r2SCAN+D3(BJ) run on rock-salt CsCl in Fm-3m finished: formation energy = -2.29 eV/atom; vs observed: CsCl (sII): formation enthalpy = -433 kJ/mol (298.15 K)